DFT results

[HSE12] Au3Cu2 (space group R-3m, #166): mean density of states in a window of roughly ±0.2 eV centred on E_F = 0.216 states/eV per atom
[LDA] SrPtMnGe2 (space group I-4m2, #119): mean density of states in a window of roughly ±0.2 eV centred on E_F = 0.807 states/eV per atom, near-E_F spin polarization = -35.49 %, highest spin moment of any atom = 1.780 Bohr magnetons
[r²SCAN] UPtGe (space group P-62m): mean density of states in a window of roughly ±0.2 eV centred on E_F = 0.883 states/eV per atom, near-E_F spin polarization = 64.82 %, highest spin moment of any atom = 2.448 Bohr magnetons
[GGA-PBEsol] ZrPt6Cu (space group P4/mmm, #123), external pressure of 4 GPa: mean density of states in a window of roughly ±0.2 eV centred on E_F = 0.832 states/eV per atom